Within PET-OMat-S (machine-learned potential), nickel indium germanide (Ni2InGe) (Fm-3m) is found to have a formation energy of -0.03 eV per atom.
Within DFT-PBEsol, the Rh-Ru compound RhRu4 (R-3m) (remark: doubtful) is found to have a density of states within about 0.2 eV of the Fermi level of 1.072 states/eV per atom.
Within PET-OMat-S (machine-learned potential), silver zinc nitride (AgZnN) (P63/mmc) (remark: without LO-TO splitting) is found to have a highest zone-center phonon of 451 cm⁻¹.
Ta2TiVB4 (P2/m) was studied in DFT-PBEsol, where its formation energy equals -0.53 eV per atom.
tin zinc oxide (Sn5ZnO6) (Pmm2) (-1% [010] uniaxial strain) was studied in GLLB-SC, where its calculated band gap equals 0.52 eV.
Within WC, BaSbCl (Cc) (+1.5% [010] uniaxial strain) (remark: doubtful: the gap is so narrow that the bands may be crossed or inverted) is found to have a calculated band gap of 0.10 eV.
Cd4SSeTe2 (Pm) (at a pressure of 2 GPa) was studied in Stillinger-Weber (force field), where its volume equals 28.7 Å³ per atom.
Within DFT (LDA), Cr3SnO8 (C2/m) (+1.5% biaxial strain in the (001) plane) is found to have a magnetic moment of 0.50 μB per atom.